Simulation summary

VTe5 in Cmcm, sheet, 2 layers | PBEsol (remark: doubtful: the k-mesh, or the interpolation on it, may be too coarse) | work function: 4.40 eV
BaCo$_{2}$N$_{2}$ in I4/mcm, tetragonal, (101)-oriented surface, 7.5 Å film | WC | density of states within about 0.2 eV of the Fermi level: 0.504 states/eV per atom
TiNiSi$_{2}$, (100)-oriented slab, about 11 Å thick (on the ordered crystal's own axes) | HSE06 | density of states within about 0.2 eV of the Fermi level: 0.470 states/eV per atom
SC16 gallium(III) arsenide, Mg atom occupying a Ga lattice site, 1 in 16 | r2SCAN | substitution energy: -0.11 eV
gamma2-Mn$_{5}$Al$_{8}$, Si atom occupying a Mn lattice site (next to 6 Al and 6 Mn), 1 in 10 | r2SCAN | density of states within about 0.4 eV of the Fermi level: 0.485 states/eV per atom | spin polarisation near the Fermi level: -21.39 % | net spin moment of the cell: 25.45 μB | largest spin moment on one atom: 3.468 μB
Sc$_{4}$TiAl$_{3}$ in P4/mmm, tetragonal, neutral Sc monovacancy, 32-atom cell | LDA | density of states within about 0.4 eV of the Fermi level: 0.928 states/eV per atom | spin polarisation near the Fermi level: 9.23 % | net spin moment of the cell: 9.463 μB | largest spin moment on one atom: 1.552 μB
Sn$_{2}$ZnO$_{3}$ in Pmmn, orthorhombic | SOGGA (remark: doubtful: it includes the strain energy of another functional's geometry) | energy of formation: -1.21 eV per atom
Mg$_{3}$Pd$_{4}$Al$_{2}$ in P$\bar{3}$m1, trigonal, (10$\bar{1}$0)-oriented surface, 11.3 Å film | HSE03 | work function: 3.84 eV